DFT results

The band of the Si-O stretch of OH bonded to Si (mixed with the bend of OH bonded to Si; motion of the slab's own bonds; the lower in wavenumber of 2 such; 2 modes per cell) at the reacting site before the step B-O-H* + HfCl4 → B-O-HfCl3* + HCl (earlier: BCl3 binds at O-H and loses Cl as HCl, then H2O replaces the grafted group's Cl with OH, releasing HCl (twice)) on α-cristobalite SiO2(101) with 4.9 single silanols per nm² (1.6 nm² cell) was studied in r²SCAN+rVV10 (remark: such values missed their lab check in r2SCAN+rVV10), where its intensity-weighted harmonic frequency ΣI_iω_i/ΣI_i equals 907 cm⁻¹. The band of the C-H stretch of CH bonded to two C and Ru (the lower in wavenumber of 2 such; one mode per cell) at the reacting site after the step RuCp2 → C10H9Ru* + H* (RuCp2 dissociates at a C-H bond of a ring) on Ir(111), with a quarter layer of O in fcc hollows (2×2) (in-plane cell area of 1.0 nm²) was studied in r²SCAN+rVV10 (remark: such values missed their lab check in r2SCAN+rVV10; the product may have lower forms), where its harmonic frequency equals 3119 cm⁻¹, its anharmonicity-corrected wavenumber (Morse model) equals 2972 cm⁻¹ and its harmonic band position after H → D exchange equals 2311 cm⁻¹.